Simulation summary

According to r2SCAN, C3Hf2NSc2 in R-3m, no. 166 has an average volume per atom of 12.3 Å³/atom.
At the the study of a defect (r2SCAN, against HSE06's band edges) level, a H interstitial in Er2K3O12P3 in C2/c, no. 15 shows a defect formation energy at mid-gap under the most favorable growth conditions of 1.53 eV.
According to r2SCAN+rVV10, the (110) Al2CuRh surface in Cmme, no. 67 has a vacuum work function of 4.84 eV.
At the HSE06 level, CaO8SrU2 in C2/m, no. 12 shows a computed smallest direct gap of 3.67 eV.
At the HSE06 level, CrGaO3 in R3c, no. 161 shows a net spin moment of 0.60 Bohr magnetons per atom.
At the r2SCAN+rVV10 level, wurtzite gallium arsenide in P63mc, no. 186 shows a flatness of the minimum-surface-energy crystal shape of 1, a Wulff area ratio A_{hkl}/A_total for the dominant form of 41 % and a weighted surface energy γ̄ (Wulff shape) of 0.83 J m⁻². As measured, GaAs (F-43m) has a surface energy of 0.87 J/m² ((110) face, fracture energy, fracture experiments).
According to r2SCAN, phosphorus pentoxide (P2O5) in Fdd2, no. 43 has a bulk modulus B0 of 43 GPa. In experiments on P2O5 (amorphous), the bulk modulus is 25.3 GPa.
According to r2SCAN+rVV10, the (0001) surface of InHf2ZrS6 in P-31m has a vacuum work function of 4.10 eV.
According to r2SCAN, the (111) surface of Ba2CdSeO6 in Fm-3m has a specific surface energy of 1.11 J m⁻².
At the r2SCAN level, the (311) C5Hf2O4Zr6 surface in C2/m, no. 12 shows a vacuum work function of 2.68 eV.
According to r2SCAN, Hf6O13Sn in P-1, no. 2 has a bulk modulus B0 of 158 GPa.
According to r2SCAN, the (001) O12Te3W surface in P-1, no. 2 (another cut) (remark: may be polar) has a specific surface energy of 1.91 J m⁻².